YIrH6 (R-3m)
functional: r2SCAN shifted to the HSE06 gap + SOC
absorption threshold for vertical transitions at α = 1 μm⁻¹: 3.47 eV
calculated blueshift of the absorption onset from the bandgap: 0.87 eV
absorption threshold for vertical transitions at α = 10 μm⁻¹: 3.80 eV
α_direct at λ = 589 nm: 0.00 per μm
limiting efficiency of a 0.5-micrometre-thick solar cell based on the direct absorption spectrum: 1.0 %

tetragonal Ni9GeAs2 (P4/mmm, #123)
functional: r²SCAN
spectral reflectance R(λ) at 450 nm: 54 %
spectral reflectance R(λ) at 550 nm: 66 %
spectral reflectance R(λ) at 633 nm: 70 %
spectral reflectance R(λ) at 650 nm: 71 %